Calculated properties

With optB86b-vdW on r2SCAN geometries, we obtain for Pt diffusing by the vacancy mechanism in NbN (niobium mononitride) (space group P-6m2) (on the N sublattice, in a pair with one N vacancy) (remark: the same calculation in r2SCAN missed its lab check) an activation energy of diffusion at a fixed vacancy concentration of 2.65 eV.
Calculations on HCOOH(ads) → COOH(ads) + H(ads) on MeCp-covered Ir(111) (1.9 MeCp/nm²) (supercell area of 1.61 nm²) with optB88-vdW//rev-vdW-DF2 (remark: the same calculation in rev-vdW-DF2 missed its lab check on clean surfaces' barriers; any barrier to entering the layer is left out) yield a transition-state energy relative to the gas-phase reactant of -0.26 eV.
Calculations on a Li–Ca defect pair (Li_i–Ca_Hf) in baddeleyite-type hafnium dioxide (charge 0, spin 1/2, about C1 symmetry, nucleus: O with 2 Hf at 2.07 to 2.12 Å, 1 O at 2.29 Å and 1 Ca at 2.36 Å, with the most spin) with r2SCAN on HSE06 geometries (remark: this charge is never the stable one) yield a CQ(¹⁷O) of -8.97 MHz and a Voronoi atomic spin population ρ of 0.528 electrons.
Calculations on Be on Al's site next to Sc on Al's site in wurtzite AlN (space group P63mc) (charge +1, spin 1, about C1 symmetry, nucleus: Al with 4 N at 1.87 to 1.90 Å, 1.89 Å from the atom with the most spin) with HSE06 hybrid DFT (remark: the isotropic part lacks core polarization) yield an a_iso(²⁷Al) of -13.9 MHz and a b(²⁷Al) = (A∥ − A_iso)/2 of 0.57 MHz.
With r2SCAN meta-GGA, we obtain for the antipolar Pbca phase of ZrO2 with La substituted on 6.25% of the cation sites and 1.56% of the O sites vacant for charge compensation (film constrained in plane to the (001) net of the polar phase, biaxially strained by +3%, own lowest-energy orientation, alloy modeled by one Zr30La2O63 SQS) (remark: not checked against measurements) a shortest axis of the pseudocubic unit cell of 4.959 Å, a middle pseudocubic lattice parameter of 5.252 Å and a longest pseudocubic lattice constant of 5.476 Å.
With DD-PBE0 on r2SCAN geometries, we obtain for iron interstitial in hydrogenated silicon nitride glass (SiN:H), 20 at.% hydrogen (q = +3 e, Fermi level in mid-gap, arithmetic mean over the global-minimum sites of the cells) (remark: not checked against measurements; the glass is a bond-switching model; the guest binds to a flaw of the glass in some cells) an incorporation energy relative to an isolated Fe atom of 1.40 eV.
Calculations on the etch step *OH + *OH → *O + H2O(g) (H2O forming from OH and a neighbouring OH; once the site has reacted with 2 HBr) on ZrO2(001) (monoclinic phase, bare surface) (1.07 nm² supercell) with HSE06-D3(BJ)//r2SCAN+rVV10 (remark: not checked against measurements; a higher saddle may lie on the way; the initial surface may have a lower form; the product is barely a minimum; the saddle covers only a later part of the step; the saddle covers only part of the step; the surface is metastable, as it has a lower form) yield an ETS − E_products(ads) of 0.01 eV.
With r2SCAN molecular dynamics, we obtain for one impact of a neutral 50 eV Ar atom on α-quartz SiO2(0001) with 9.7 geminal silanols per nm², F-substituted at 9.7 OH sites per nm² (incident at 0° to the surface normal, trajectory 1.19 Å from F (height 1.3 Å above the top) and 1.39 Å from a top-level Si, 0 K slab, depth zero at the host's highest atom and increasing inward) (remark: one trajectory, not a mean) a total kinetic energy of the slab atoms after 378.8 fs of 10.84 eV and a total kinetic energy of the slab atoms after 420.4 fs of 9.97 eV.
Calculations on an O atom (bonded to 2 Ga and 1 Zn at 1.86 to 1.96 Å) (the lower in coupling of 2 such) in amorphous Ga-Zn mixed oxide with a molar Ga-to-Zn ratio of 1:2 (pristine, quenched model 5) with HSE06 on r2SCAN geometries (remark: such values missed their lab check; a learned potential made the glass) yield a C_Q (e²qQ/h) of ¹⁷O of 5.05 MHz.
With LAK on r2SCAN geometries, we obtain for an H atom (of a hydroxyl; nearest O at 0.973 and 1.96 Å; its O has Ga at 1.90 Å (which has 3 O), Ga at 1.94 Å (5 O)) at interstitial H (charge -1; as a hydroxyl; nearest metals Ga at 2.5 Å, Ga at 2.6 Å, In at 2.8 Å, In at 3.0 Å and In at 3.1 Å) in amorphous In-Ga mixed oxide with a molar In-to-Ga ratio of 1:2 (remark: such values missed their lab check, which had only other elements; a learned potential made the glass; metals trap two of the electrons, and in HSE06 such forms are almost never as stable as charge +1; includes a lasting rearrangement of the glass) a ²H quadrupolar coupling constant (C_Q) of 0.263 MHz and an EFG tensor asymmetry of 0.10.
With LAK on r2SCAN geometries, we obtain for an O atom (bonded to 1 In and 2 Ga; 3.63 Å from the defect) at an O vacancy holding one H (charge -1; as H on metal; the missing O was bonded to 1 In and 2 Ga; nearest metals Ga at 1.7 Å, In at 2.0 Å, Ga at 3.0 Å, Ga at 3.5 Å and Ga at 3.5 Å) in amorphous In-Ga mixed oxide with a molar In-to-Ga ratio of 1:1 (remark: such values missed their lab check; a learned potential made the glass; it may ionize in a larger cell; metals trap two of the electrons, and in HSE06 such forms are almost never as stable as charge +1; includes a lasting rearrangement of the glass) a C_Q (e²qQ/h) of ¹⁷O of 4.19 MHz.
Calculations on the band of the bend of CH bonded to two C and Ru (mixed with the bend of CH bonded to two C and two Mo; the 6th highest in wavenumber of 6 such; 4 modes per cell) at the reacting site after the step RuCp2 → Ru(C5H5)* + C5H5* on bare Mo(110) (1.1 nm² cell) with rev-vdW-DF2 (remark: such values missed their lab check in r2SCAN+rVV10; the product may have lower forms) yield an intensity-weighted average harmonic wavenumber of 761 cm-1.